{"formula": "interstitial H in amorphous In-Ga-Zn oxide (In:Ga:Zn = 1:3:2)", "case": "168-atom sample no. 8", "xc": "HSE06 (relaxed in HSE06) + transition-state theory with r2SCAN prefactors", "remark": "a learned potential made the glass; the activation energy is too high, to judge by measurements", "log10 of the defect diffusion coefficient in cm²/s at 100 °C, with the Fermi level at the CBM and trapping at charge -1": -17.7, "log10 of the defect diffusion coefficient in cm²/s at 200 °C, with the Fermi level at the CBM and trapping at charge -1": -14.3, "log10 of the defect diffusion coefficient in cm²/s at 300 °C, with the Fermi level at the CBM and trapping at charge -1": -12.0, "log10 of the defect diffusion coefficient in cm²/s at 400 °C, with the Fermi level at the CBM and trapping at charge -1": -10.5}
{"formula": "AlMe3 adsorbed on bare monoclinic HfO2(001)", "case": "non-dissociative adsorption, θ = 0.95 nm⁻²", "xc": "RPBE-D3//r2SCAN+rVV10", "remark": "not checked against measurements; counts from the monomer, though the vapour can be largely dimers; the surface is metastable, as it has a lower form; at best metastable, as a reacted form is lower in r2SCAN+rVV10", "adsorbate binding energy Eb (more negative = stronger binding) [eV]": -1.86}
{"formula": "amorphous InGaZnO4 (cooled at 3 K/ps)", "case": "In atom (bonded to 5 O at 2.06 to 2.26 Å) (the higher in coupling of 2 such), defect-free, quenched sample 1", "xc": "r2SCAN with semicore states", "remark": "such values missed their lab check, which had only other elements; a learned potential made the glass", "nuclear quadrupole interaction constant C_Q(¹¹⁵In) [MHz]": 375}
{"formula": "zinc-blende GaP", "sg": "F-43m", "case": "vacancy of Ga, charge -2, spin 1/2, about C3v symmetry, nucleus: Ga with 4 P at 2.36 to 2.37 Å, 4.5 Å from the atom with the most spin, mean of 3 alike", "xc": "DD-PBE0 on HSE06 geometries", "Voronoi atomic spin population ρ [electrons]": -0.001}